According to r2SCAN+D4, CeHg3Se2F6 (space group P321) has a density of 7.90 g/cm³ and a signed distance to the hull of all other phases (positive above) of -24 meV/atom.
At the r2SCAN+rVV10 level, CaPdH2 (space group P4/mmm) shows a heat of formation of -0.61 eV per atom.
According to a learned potential, Reuss's bound at 300 K, on a structure that the potential relaxed and DFT didn't, Li4ZnP2 (space group R-3m) has a MLFF Reuss bound on the bulk modulus at T = 300 K of 48.8 GPa.
According to DD-RSH-CAM with spin-orbit coupling, RbSH (space group P4/nmm) has a calculated band gap of 5.65 eV.
According to HSE06, BaPb2S3 (space group I4/mmm) has a calculated band gap of 1.75 eV.
According to r²SCAN, Sr4YbS5 (space group I4/m) has an atomic volume of 26.4 Å3/atom.
According to r2SCAN+rVV10, La2RuI (space group P6_3/mmc) has an atomic volume of 30.9 Å3/atom.
At the r²SCAN level, NbSeS (space group Pm) shows a maximum atomic magnetic moment μ_max of 0.48 μB, a magnetization of 0.00 T and an energetic preference for ferromagnetism over the lowest-lying alternative ordering of -1 meV per magnetic atom.